Calculated properties

Compound; Space group; System; Functional; Result
magnesium zinc sulfide (Mg₃ZnS₄); Pmn2₁, no. 31; wavelength: 355, thickness: 2000, diameter: 50, bias: 3, gap: HSE06, bands: semilocal; a photodiode's simulation (drift-diffusion, with HSE06's gap and AMSET on r2SCAN's bands); "quantum efficiency η at λ = 355 nm 0.00 %; bandwidth-efficiency product (BEP) 0.00 GHz"
barium hafnium oxide (Ba₄Hf₃O₁₀); I4/mmm, no. 139; wavelength: 355, thickness: 2000, diameter: 50, bias: 3, gap: HSE06, bands: hse06; a photodiode's simulation (drift-diffusion, with HSE06's gap and carriers and r2SCAN's spectrum); "quantum efficiency η at λ = 355 nm 0.00 %; bandwidth-efficiency product (BEP) 0.00 GHz"
magnesium zinc telluride (Mg₃ZnTe₄); P4̄3m, no. 215; -; a photodiode's simulation (drift-diffusion, with HSE06's gap and AMSET on r2SCAN's bands); quantum efficiency η at λ = 355 nm 100 %